Calculated properties

At the PET-OMat-S (machine-learned potential) level, ScTaMn4 (P4/mmm) shows an E_form of 0.0 eV per atom. According to MACE-MPA-0 (machine-learned potential), CdGeTeO6 (P-31c, No. 163) has a VRH shear modulus G of 51.24 GPa, an aggregate Young's modulus Y (VRH) of 133.9 GPa, a max. Γ phonon freq. (computed cell) of 699.8 1/cm, a configurational energy (P312 ordering taken as zero) of 0.428 meV/atom, a Poisson's ratio (Hill) of 0.306 and a polycrystalline longitudinal sound velocity of 5.510 km/s. At the HSE06 level, CuMnZrS4 (Imma, No. 74) shows a net magnetization of 0.6 μ_B/atom. At the HSE06 level, W4AlGeC2 (P-6m2, No. 187) shows a lowest Γ-point phonon frequency excluding acoustic modes (imaginary reported as negative) of 53.03 1/cm.